Computed values

Calculations on Sn4 on θ-TaN(0001) terminated by a full NH layer in place of the next N (lowest-energy flat-lying configuration) with PBEsol (remark: a lower flat form between the capping groups may have been missed; an idealized termination) yield a shortest Sn-Sn distance within the cluster of 2.83 Å, a shortest distance to a surface H atom of 2.80 Å, a net Bader charge on the cluster of -0.08 e, a net Hirshfeld spin moment on the cluster of 0.0 μB and an adhesion energy against the free cluster frozen in this shape (positive if bound) of 0.64 eV.
With r2SCAN+rVV10, we obtain for Sn_3 cluster on Ru(0001) fully covered with H occupying the fcc hollow sites (most stable 3D or vertical isomer) a shortest Sn-Sn distance within the cluster of 2.87 Å, a shortest distance to a surface H atom of 2.21 Å, a net Bader charge on the cluster of 0.96 e, a net Hirshfeld spin moment on the cluster of 0.8 μB and an adhesion energy against the free cluster frozen in this shape (positive if bound) of 3.80 eV.
With r2SCAN+rVV10, we obtain for a 2-atom tin cluster supported on monolayer HfS₂ in the 1T phase (lowest-energy flat-lying configuration) a shortest Sn-Sn distance within the cluster of 2.96 Å, a shortest distance to a surface S atom of 2.57 Å, a net Bader charge on the cluster of 0.89 e, a net Hirshfeld spin moment on the cluster of 0.6 μB and an adhesion energy against the free cluster frozen in this shape (positive if bound) of 1.73 eV.
With r2SCAN+rVV10, we obtain for Sn_3/GaAs(110) (clean surface) (lowest-energy flat-lying configuration) (remark: the flat form isn't level) a shortest Sn-Sn distance within the cluster of 2.88 Å, a shortest distance to a surface Ga atom of 2.69 Å, a net Bader charge on the cluster of 0.71 e, a net Hirshfeld spin moment on the cluster of 0.0 μB and an adhesion energy against the free cluster frozen in this shape (positive if bound) of 4.06 eV.
With r2SCAN+rVV10, we obtain for a 2-atom Sn cluster on bare C54-TiSi2(001) (lowest flat-lying form) (remark: the thin slab distorts; the surface is metastable, as it has a lower form) a shortest Sn-Sn distance within the cluster of 3.00 Å, a shortest distance to a surface Si atom of 2.58 Å, a net Bader charge on the cluster of -0.09 e, a net Hirshfeld spin moment on the cluster of 0.0 μB and an adhesion energy against the free cluster frozen in this shape (positive if bound) of 5.70 eV.